Simulation summary

[unimolecular rate theory on ωB97M-V//PBE0-D3(BJ)] gaseous CF2CCHC(CF2)OH, 10 Pa in 100 Pa of N2 (remark: this method missed its lab check on main-group rates; faster routes may be missing): log10 of an upper bound on the total one-step unimolecular decomposition rate in s⁻¹ (100 °C) = -30.1, log10 of an upper bound on the total one-step unimolecular decomposition rate in s⁻¹ (200 °C) = -20.2, log10 of an upper bound on the total one-step unimolecular decomposition rate in s⁻¹ (300 °C) = -13.7, log10 of an upper bound on the total one-step unimolecular decomposition rate in s⁻¹ (400 °C) = -9.2, temperature at which an upper bound on the total one-step unimolecular decomposition rate reaches 0.01 s⁻¹ = 655 °C